PET-OMAD-S (machine-learned potential) predicts that intermetallic Nb6AlPb (No. 200) has a formation enthalpy of 0.0 eV per atom.